Computed values

Task: estimate the r2SCAN+rVV10 result for a surface Al atom (bonded to 4 O; 3.0 Å below the adsorbate-free surface's top heavy atom) beside the adsorbed product of the step O-H* + InMe3 → O-InMe2* + CH4 on amorphous Al<sub>2</sub>O<sub>3</sub> with a surface OH density of 7.2 nm⁻² (adsorbed at a surface density of 0.90 × 10¹⁴ per cm²) (remark: one small patch, and a learned potential made the glass; the surface is metastable, as it has a lower form; the product may have lower forms).
Answer: shortest bond length Al-O 1.77 Å and longest bond length Al-O 1.80 Å